Computed values

[rev-vdW-DF2] SiHI2 adsorbate on CoSi2(111) (Si termination) precovered with acetylacetonate at 3.4 nm⁻², 1.49 nm² cell, acac: acetylacetonate (remark: a pose with a barely broken bond is lower; an adsorbed state may be short-lived; the layer has a lower arrangement that the search missed): nearest-neighbour Si_ads–Co_surf distance = 2.26 angstrom, shortest Si_ads–Si_surf distance = 2.60 angstrom, longest I-Si bond length in the adsorbate = 2.67 angstrom, Si-H bond length of the adsorbed species = 1.48 angstrom